Computed values

1. (101) surface of α-cristobalite SiO2 with 4.9 Q³ silanols/nm², band of the O-H stretch of hydrogen-bonded OH bonded to Si (one mode per cell) at the reacting site after the step O-HfCl(OH)2* + H2O → O-Hf(OH)3* + HCl (earlier: HfCl4 binds at O-H and loses Cl as HCl, then H2O replaces the grafted group's Cl with OH, releasing HCl (twice)), 1.6 nm² cell: GGA-PBEsol (remark: not checked against measurements; the product may have lower forms; rough, from few k-points) infrared intensity per cell, sum of the two in-plane polarizations 1800 km/mol
2. Ir in #225, solute Si on the (111) surface, unreconstructed, with the B step (close-packed, with a triangular microfacet), on the vicinal (332) surface with terraces 12.5 Å wide, one Si per 8.1 Å of step, with Si in place of a top-layer Ir atom at the step's foot: GGA-PBEsol (remark: the guest largely left this site as it relaxed) z − z(unrelaxed step edge) -0.99 Å, lateral offset from the unrelaxed step edge toward the lower terrace 1.64 Å, nearest Si–Ir separation 2.37 Å
3. monoclinic HfO2, Si-Sc pair (Si_Hf–Sc_Hf), charge -1: r²SCAN (remark: such values missed their lab check, which had only other elements) initial-state ΔBE(Hf 4f) vs. defect-free crystal (single atom at r = 3.7 Å from defect center) -0.47 eV, initial-state ΔBE(Hf 4f) vs. defect-free crystal (single atom at r = 4.3 Å from defect center) -0.41 eV, initial-state ΔBE(Hf 4f) vs. defect-free crystal (single atom at r = 4.4 Å from defect center) -0.25 eV, initial-state ΔBE(Hf 4f) vs. defect-free crystal (single atom at r = 4.9 Å from defect center) -0.50 eV
4. adsorbed Cl2 on Si(111):Cl with every surface Si site bearing one Cl, coverage 0.87 per nm², intact: r2SCAN+rVV10 surface distortion energy 0.00 eV, ΔE_def of the adsorbate 0.00 eV, interaction term of the adsorption energy, with adsorbate and surface in their deformed geometries -0.17 eV, nonlocal correlation contribution to the adsorption energy (dispersion) -0.12 eV, zero-point vibrational energy difference upon adsorption 0.01 eV, highest harmonic vibrational frequency of the adsorbate 553 cm-1